DFT results

amorphous Si3N4, surface groups: 4.3 NH2/nm² + 4.3 NH/nm², reaction CCTBA → Co2(CO)5(C6H10)* + CO (CCTBA = dicobalt hexacarbonyl tert-butylacetylene), 1.16 nm² surface unit cell by r2SCAN+rVV10 (remark: its edge-sharing tetrahedra may be unusually reactive; one patch of a glass that a learned potential made; the reference surface relaxed to a lower form; the slab has a lower form) → length of the new Co-N bond in the product 2.17 Å